{"formula": "hydroxylated α-cristobalite SiO2(101) (single silanols, 4.9 OH/nm²)", "case": "band of the Si-O stretch of OH bonded to Si (mixed with the motion of the slab's own bonds; the lower in wavenumber of 2 such; one mode per cell) at the reacting site after the step O-H* + SiMe2(NMe2)2 → O-SiMe2(NMe2)* + HNMe2, cell area 1.6 nm²", "xc": "r2SCAN+rVV10", "remark": "the product may have lower forms", "mean length of the stretching bonds [Å]": 1.632, "Cartesian force constant between the bond's two atoms (along the bond) [eV/Å²]": 25.5, "share of the named motion in the band [%]": 78}
{"formula": "borosilicate glass with a 4:15 molar ratio of boron to silicon (model composition Si30B8O72)", "case": "one Ar atom, at the migration bottleneck of one glass model, inside a ring with 6 Si, 2 B and 8 O members, centred 2.02 Å from the nearest atom before gas insertion, tightest contact 2.57 Å from guest Ar to host O", "xc": "transition-state theory on r2SCAN+rVV10", "remark": "not checked against measurements; the glass is a bond-switching model; uncertain by an order of magnitude or more; a real film may be far more permeable", "log10 of the permeability in mol/(m s Pa) (that cell's, dilute gas, 200 °C)": -27.7, "log10 of the permeability in mol/(m s Pa) (that cell's, dilute gas, 400 °C)": -23.7, "log10 of the permeability in mol/(m s Pa) (that cell's, dilute gas, 900 °C)": -19.6}
{"formula": "I adsorbed on clean Al(110), coverage 1.1 nm⁻²", "case": "removal of one surface atom as Al(g), 0.90 nm² surface cell", "xc": "rev-vdW-DF2//r2SCAN+rVV10", "remark": "not checked against measurements; an upper bound", "removal energy (at the easiest site found, with any ligands taken from the surface) [eV]": 3.43}
{"formula": "pristine RuAl (110) facet", "case": "C atom (bonded to 3 H and Al) of intact adsorbed AlMe2Cl, surface coverage 1.00 nm⁻²", "xc": "RPBE ΔSCF on r2SCAN+rVV10 geometries", "remark": "its lab check passed, but had no case like this; at best metastable, as a reacted form is lower", "core-level C 1s binding energy (from the Fermi level, calibrated to one measured line) [eV]": 283.13}
{"formula": "Rh", "case": "Sb_Rh", "xc": "PBEsol", "remark": "this method missed its lab check", "relaxation volume [Å³]": 5.4, "slope of the formation energy with tensile biaxial strain in the (111) plane [meV/%]": -148, "slope of the formation energy with tensile strain under uniaxial stress along [100] [meV/%]": -39}
{"formula": "clean (0001) facet of Co", "case": "MoCl5 adsorbed on a full inhibitor layer of acetylacetone (enol) (bound by Hacac → C5H7O2* + ½ H2; 2.7 per nm²), less one molecule per cell,, 1.47 nm² supercell", "xc": "transition-state theory on optB88-vdW//r2SCAN+rVV10", "remark": "not checked against measurements; the inhibitors move aside, over an unknown barrier; with estimated vibrations", "Arrhenius activation energy of molecular desorption (400 °C) [eV]": 4.18, "log10 of the rate constant of molecular desorption in s⁻¹ (250 °C)": -22.4, "log10 of the rate constant of molecular desorption in s⁻¹ (400 °C)": -13.4, "log10 of the rate constant of molecular desorption in s⁻¹ (550 °C)": -7.7}
{"formula": "single H trapped at an O vacancy in amorphous In–Zn–O with an In:Zn cation ratio of 1:2", "case": "q = +1, d(H–Zn) = 1.63 Å, 1.65 Å, d_min(H···O) = 2.82 Å", "xc": "r²SCAN", "remark": "a learned potential made the glass; this method's wavenumbers just missed their lab check", "highest harmonic wavenumber of H [cm-1]": 1605, "Bader charge of H [e]": -0.39}
{"formula": "B-Nb2O5", "sg": "C2/c", "case": "Zr on Nb's site, in the growth that favours it most, with chemical potentials relative to the elements of -9.04 eV for Zr and -7.36 eV for Nb", "xc": "r2SCAN with HSE06 band edges", "remark": "not checked against measurements", "formation energy with Fermi level at valence band top (charge -1) [eV]": 3.09, "formation energy with Fermi level in mid gap [eV]": 1.06}
{"formula": "cleavage of the Si-N bond in Si(NH2)3-NHSiH3 (a Si3N4 model cluster) by aqueous F⁻", "case": "3 additional explicit H₂O, etchant at 1 mol L⁻¹, associative reaction path", "xc": "r2SCAN-D4/SMD//B3LYP-D4", "remark": "this method missed its lab check", "Gibbs energy of the reactant complex relative to the separated reactants (25 °C) [kJ/mol]": 18.4, "Gibbs energy of the first transition state relative to the separated reactants (Si-F forms, 25 °C) [kJ/mol]": 61.3, "Gibbs energy of the first intermediate relative to the separated reactants (adduct, 25 °C) [kJ/mol]": 37.8, "Gibbs energy of the second transition state relative to the separated reactants (H transfer, 25 °C) [kJ/mol]": 59.0, "Gibbs energy of the second intermediate relative to the separated reactants (adduct, 25 °C) [kJ/mol]": 62.9, "Gibbs energy of the third transition state relative to the separated reactants (Si-N breaks, 25 °C) [kJ/mol]": 77.5}
{"formula": "amorphous InGaZnO4", "case": "O atom (bonded to 1 In, 1 Ga and 1 Zn; 3.32 Å from the defect) at an O vacancy (charge 0; the missing O was bonded to 1 In and 3 Zn; nearest metals Zn at 1.7 Å, Zn at 1.9 Å, In at 2.0 Å, Zn at 2.5 Å and Ga at 3.5 Å)", "xc": "r²SCAN", "remark": "not checked against measurements; a learned potential made the glass; it may ionize in a larger cell; with the core hole its sign may differ", "initial-state O 1s binding-energy shift (relative to its element's mean in the defect-free film) [eV]": -0.22, "initial-state O 1s binding-energy shift (relative to the same atom without the defect) [eV]": 0.02}
{"formula": "silicon (100) surface, 2×1 dimer reconstruction, with one hydrogen atom on each dimer atom", "case": "reaction BCl3 → BCl2* + Cl* (opening one of the surface's Si-Si bonds), 1.18 nm² supercell", "xc": "optB88-vdW//r2SCAN+rVV10", "remark": "not checked against measurements", "reaction energy (from the separated reactants to the adsorbed products, with the surface annealed) [eV]": -0.34}
{"formula": "(2×1)-reconstructed Ge(100) surface with each dimer capped by one OH and one H and all OH on the same side of the row", "case": "band of the O-H stretch of OH bonded to Ge (the lower in wavenumber of 2 such; one mode per cell) at the reacting site after the step O-H* + HfCl4 → O-HfCl3* + HCl, cell area 1.3 nm²", "xc": "rev-vdW-DF2", "remark": "the product may have lower forms", "harmonic wavenumber [cm-1]": 3514}
{"formula": "the gas-phase ion-pair formation e⁻ + InMe3(NH3) → InMe2(NH3)⁺ + CH3⁻ + e⁻", "xc": "B2GP-PLYP-D3(BJ)//ωB97X-D3(BJ)", "remark": "not checked against measurements", "thermochemical threshold energy at 0 K [eV]": 7.82}
{"formula": "CN(ads) on Ni(111)", "case": "surface cell area 0.85 nm²", "xc": "r2SCAN+rVV10//rev-vdW-DF2", "remark": "not checked against measurements", "mean formation energy per adsorbate (1.2 per nm², against CH4(g), NH3(g) and H2(g)) [eV]": 2.21, "mean formation energy per adsorbate (2.4 per nm², against CH4(g), NH3(g) and H2(g)) [eV]": 2.19, "mean formation energy per adsorbate (3.5 per nm², against CH4(g), NH3(g) and H2(g)) [eV]": 2.24, "mean formation energy per adsorbate (4.7 per nm², against CH4(g), NH3(g) and H2(g)) [eV]": 2.23}
{"formula": "reaction Mo(acac)3(g) + 3/2 Si2H6(g) → Mo(s) + 3 SiH3OC(CH3)(CHC(CH3)(O))(g)", "case": "acac: acetylacetonate", "xc": "optB88-vdW//rev-vdW-DF2", "remark": "this method missed its lab check, putting depositions too far uphill", "electronic reaction energy [eV]": -0.05, "reaction free energy with each gas at 1 bar (200 °C) [eV]": -0.46, "reaction free energy with each gas at 1 bar (300 °C) [eV]": -0.56, "reaction free energy with each gas at 1 bar (400 °C) [eV]": -0.66}
{"formula": "zincblende SiGe", "sg": "F-43m", "case": "P_Ge, an ordered alloy, charge +1, atom: Ge with 4 Si at 2.40 to 2.42 Å, 3.9 Å from the defect", "xc": "r2SCAN ΔSCF", "remark": "such values missed their lab check; one k-point can split like atoms by about 0.3 eV", "core-level Ge 2p binding-energy shift (relative to the perfect crystal) [eV]": 0.30, "initial-state part of the Ge 2p shift (relative to the perfect crystal) [eV]": 0.31, "final-state (screening) part of the Ge 2p shift (relative to the perfect crystal) [eV]": -0.01}
{"formula": "amorphous indium-zinc oxide (2:1 In:Zn)", "case": "O atom (bonded to 4 In; 3.54 Å from the defect) at an O vacancy (charge 0; the missing O was bonded to 3 In; nearest metals In at 1.6 Å, In at 2.0 Å, In at 2.3 Å, In at 3.6 Å and In at 3.6 Å)", "xc": "r²SCAN", "remark": "such values missed their lab check; a learned potential made the glass; it may ionize in a larger cell", "quadrupole coupling C_Q of ¹⁷O [MHz]": -2.06, "field-gradient asymmetry η": 0.73}
{"formula": "reaction AlCpI* → Al(Cp)* + I* on Al-terminated Al3Ta(110)", "xc": "r2SCAN+rVV10//rev-vdW-DF2", "remark": "this method puts whole depositions too far uphill", "reaction energy (each species adsorbed separately) [eV]": 0.28}
{"formula": "amorphous Al2O3 with 7.2 OH per nm²", "case": "reaction O-H* + AlMe3 → O-AlMe2* + CH4 (AlMe3 = trimethylaluminium) at a full inhibitor layer of acetic acid (bound by AcOH + OH* → C2H3O2* + H2O; 5.4 per nm²), 1.11 nm² cell", "xc": "r2SCAN+rVV10", "remark": "not checked against measurements; from a constrained structure, not a true saddle; one patch of a glass that a learned potential made; the reference layer relaxed to a lower form; the slab has a lower form", "transition-state energy (relative to the separated reactants) [eV]": -0.03, "activation barrier (from the adsorbed state) [eV]": 1.31, "shift of the transition-state energy by the inhibitor (inhibited less uninhibited surface, each at its best site) [eV]": 1.50}
{"formula": "the reaction CH2CO* → CH2* + CO* on Ru(10-15)", "xc": "harmonic transition-state theory on optB88-vdW//rev-vdW-DF2", "remark": "the same calculation in rev-vdW-DF2 missed its lab check on barriers; the saddle is mainly another motion than the bond's breaking", "log10 of the forward rate constant in s⁻¹ (200 °C)": 6.8, "log10 of the forward rate constant in s⁻¹ (300 °C)": 8.1, "log10 of the forward rate constant in s⁻¹ (400 °C)": 9.0, "log10 of the backward rate constant in s⁻¹ (300 °C, per site at unit coverages)": 2.8, "log10 of the reaction probability per collision from the gas (300 °C)": 0.0}
{"formula": "amorphous In-Ga-Zn oxide (In:Ga:Zn = 1:2:1)", "case": "O atom (bonded to 2 In and 1 Ga; to 1 In, 1 Ga and 1 Zn without the defect; 2.47 Å from the defect) at interstitial H (charge -1; as a hydroxyl; nearest metals In at 2.6 Å, Ga at 2.6 Å, In at 2.6 Å, Ga at 2.9 Å and Ga at 3.3 Å)", "xc": "LAK on r2SCAN geometries", "remark": "such values missed their lab check; a learned potential made the glass; metals trap two of the electrons, and in HSE06 such forms are almost never as stable as charge +1; includes a lasting rearrangement of the glass", "quadrupole coupling C_Q of ¹⁷O [MHz]": -3.17}
{"formula": "4H-SiC", "sg": "P63mc", "case": "Zr_Si, 4H polytype, charge 0, on the Si site with 4 C at 1.88 to 1.89 Å, atom: C with 3 Si at 1.84 to 1.85 Å and 1 Zr at 2.11 Å, 2.1 Å from the defect", "xc": "HSE06 ΔSCF on r2SCAN geometries", "remark": "such values missed their lab check", "core-level C 1s binding-energy shift (relative to the same site in the perfect crystal) [eV]": -0.67, "core-level C 1s binding-energy shift (relative to the mean over C's sites in the perfect crystal) [eV]": -0.69}
{"formula": "amorphous phase of In-Ga-Zn-O with 4:2:3 cation stoichiometry", "case": "In atom (bonded to 5 O; to 6 O without the defect; 2.16 Å from the defect) at an O vacancy holding one H (charge -1; as H on metal; the missing O was bonded to 3 In and 1 Zn; nearest metals In at 1.9 Å, In at 2.2 Å, In at 2.2 Å, In at 2.4 Å and Zn at 2.9 Å)", "xc": "r²SCAN", "remark": "not checked against measurements; a learned potential made the glass; it may ionize in a larger cell; metals trap two of the electrons, and in HSE06 such forms are almost never as stable as charge +1; without the cell's charged background, about 0.2 eV higher per unit of positive charge; with the core hole its sign may differ", "initial-state In 1s binding-energy shift (relative to its element's mean in the defect-free film) [eV]": 0.33, "initial-state In 1s binding-energy shift (relative to the same atom without the defect) [eV]": 0.64}
{"formula": "additional Ru atom in F-doped silica glass (SiOF) with 7% F", "case": "charge q = -1, E_F − E_VBM = E_g/2, mean of the per-cell minimum-energy sites", "xc": "HSE06 on r2SCAN geometries", "remark": "not checked against measurements; the glass is a bond-switching model", "solution energy (against a free Ru atom) [eV]": 1.23}